ordered Sn0.5Ge0.5Se0.25Te0.75 [Cm], -2% uniaxial strain along [001] | PBE | mean atomic volume 29 Å³/atom
SnPtTe4, sheet, +2.4% biaxial strain in its plane | PBEsol | strain-induced change in total energy 10.48 meV per atom | mean in-plane stress (σxx + σyy)/2 (negative in compression) 1.464 N/m
Al3 As2 Sb1 [P3m1] | PET-OMat-S+D3(BJ) (machine-learned potential) | K0 65 GPa
Ni3 Si1 [Pm-3m], +3.6% biaxial strain in the (111) plane, other dimensions held | PBEsol | average band velocity magnitude at EF 1.604 10⁵ m/s | strain-induced change in total energy 42.19 meV per atom | mean in-plane stress σ∥ (positive = tensile) 16.63 GPa
Sb1 Se10 Ta3 [Pmm2] | RPBE | calculated E_gap 0.0 eV
CoCuAl5 [Cm], +1.2% uniaxial strain along [010] | r2SCAN | unit-cell parameter a 11.91 Å | lattice parameter b 2.728 Å | c-axis lattice parameter 6.321 Å | ρ 4.296 g/cc | average nearest-neighbor distance 2.511 Å | shortest Al nearest-neighbour distance 2.467 Å
ordered AgIn0.5Al0.5O2 [P1] | PBEsol+D3(BJ) (remark: doubtful: it includes the strain energy of another functional's geometry) | ΔHf -1.5 eV per atom
Al1 B1 Sb2 [P-4m2], +2.4% uniaxial strain along [110], other dimensions held | PBE | lowest zone-center optical phonon frequency (negative if imaginary) 77.83 cm^-1
Al1 Ga4 N6 Sc1 [Cm], -1.2% uniaxial strain along [001] | r2SCAN | unit-cell parameter a 11.82 Å | lattice parameter b 3.230 Å | c-axis lattice parameter 7.540 Å | ρ 5.174 g/cc | average nearest-neighbor distance 1.934 Å | shortest Al nearest-neighbour distance 1.872 Å
Pt1 Si2 Zr1 [Pmn21], -1.5% biaxial strain in the (001) plane | MACE-MPA-0 (machine-learned potential) | mean atomic volume 16 Å³/atom
Hf2 O8 Si1 Zr1 [Cm], at 2.5 GPa | HSE06@PBE | calculated minimum direct band gap 5.572 eV
N2 O1 Si1 Ti1 [Cm] | SevenNet-0 (machine-learned potential) | mean atomic volume 13 Å³/atom